Computed values

## orthorhombic titanium disilicide (No. 63), Ga on the Ti site (Ga_Ti)
optB86b-vdW on r2SCAN geometries results
remark: not checked against measurements
Ga impurity formation energy, referenced to bulk Ga and bulk Ti: 4.51 eV

## hexagonal pentatitanium trisilicide (No. 193), interstitial Nb atom (Nb_i)
PBEsol on r2SCAN geometries results
remark: not checked against measurements; it pushes an atom of Ti off its site
solution energy of Nb relative to bulk Nb: 2.71 eV

## an extra Au atom in amorphous HfO2, charge -1, Fermi level at mid-gap, mean over cells' lowest sites
HSE06 on r2SCAN geometries results
remark: not checked against measurements; a learned potential made the glass; the glass settled further in some cells
incorporation energy relative to an isolated Au atom: 0.23 eV

## glassy GeO2, one triplet O2 molecule, energetically preferred site in one glass model, centered 2.76 Å from the nearest atom of the unperturbed network, closest approach O–O at 2.87 Å
PBE0-D3(BJ) on r2SCAN+rVV10 geometries results
remark: not checked against measurements; a learned potential made the glass; the search can miss sites where the gas takes an electron or reacts
energy of solution from the gas phase (negative if energetically favourable): -0.15 eV